Simulation summary

1. monoclinic HfO2 in P21/c, Ti on Hf's site, in its lowest form at each charge: DFT-HSE06 (remark: not checked against measurements) relaxation volume ΔV_rel of the 0 charge state -5.1 Å^3, strain derivative of the formation energy in charge state 0 under tensile biaxial strain in the (001) plane 109 meV/%, strain coefficient of the formation energy for uniaxial stress along [100], tension positive, charge state q = 0 32 meV/%
2. amorphous multicomponent oxide with In, Ga and Zn cations in a mole ratio of 4:2:3, Ga atom (with a share of the trapped electrons; neighbours O at 1.86, 1.90 and 1.94 Å; nearest metal In at 2.76 Å; 3.07 Å from the defect) at interstitial H (charge -1; as a hydroxyl; nearest metals Zn at 2.7 Å, Ga at 2.7 Å, Zn at 2.7 Å, In at 2.8 Å and In at 3.0 Å): LAK on r²SCAN geometries (remark: such values missed their lab check; a learned potential made the glass; metals trap two of the electrons, and in HSE06 such forms are almost never as stable as charge +1; includes a lasting rearrangement of the glass) ⁷¹Ga QCC (C_Q) 17.8 MHz, η_Q 0.70
3. cubic Al1 Ir1 in Pm-3m, suspended (111)-oriented film, 0.78 nm in thickness,, 9 atomic layers, Al-terminated on both sides, T = 300 K, transport along [10-1]: RPBE on rescaled r²SCAN geometries (remark: not checked against measurements) G_ball/W (ΔE_F = -0.2 eV) 6.75 G₀/nm, G_ball/W (ΔE_F = -0.1 eV) 6.37 G₀/nm, G_ball/W (ΔE_F = +0.1 eV) 5.79 G₀/nm, G_ball/W (ΔE_F = +0.2 eV) 5.92 G₀/nm
4. one Hf atom on a substrate-free 1T-ZrS2 single layer with an isolated S vacancy in the upper atomic plane of S: HSE06+rVV10 on r²SCAN+rVV10 geometries (remark: not checked against measurements; may not be converged; a trap on the path costs more to leave; assumes that the spin changes freely) energy barrier for penetration through the sheet from above, measured from the landing site 1.35 eV, E_a for penetration of the sheet from below, from the landing site 2.11 eV
5. crystalline SrF2 in Fm-3m, etch reaction SrF2(s) + CH4(g) → SrF(CH3)(g) + HF(g): ωB97M-V//r²SCAN+rVV10 (remark: only r2SCAN+rVV10 has a lab check's verdict) overall reaction energy per atom removed 7.35 eV
6. gaseous PdO2, name: palladium dioxide: r²SCAN-D4//ωB97X-D3(BJ) (remark: not checked against measurements; a ground state's spin is unsure; not a one-electron transition, so may not be a spectrum's first strong band) vertical first electron affinity 2.97 eV
7. amorphous Al2O3 surface with OH at an areal density of 7.2 nm⁻², Si atom (bonded to H and 3 N) of intact adsorbed SiH(NMe2)3, at a coverage of 0.90/nm²: HSE06 ΔSCF on r²SCAN+rVV10 geometries (remark: not checked against measurements; one small patch, and a learned potential made the glass; the surface is metastable, as it has a lower form) core-level Si 2p3/2 binding-energy shift (relative to Si bonded to H and 3 N in gaseous SiH(NMe2)3) 0.93 eV
8. HI* on the Mo/N-terminated β-Mo2N(001) surface: RPBE//rev-vdW-DF2 (remark: the same calculation in rev-vdW-DF2 missed its lab check on binding energies) G_ads (harmonic), 10 Pa, 200 °C 0.90 eV, G_ads (harmonic), 10 Pa, 300 °C 1.12 eV, G_ads (harmonic), 10 Pa, 400 °C 1.33 eV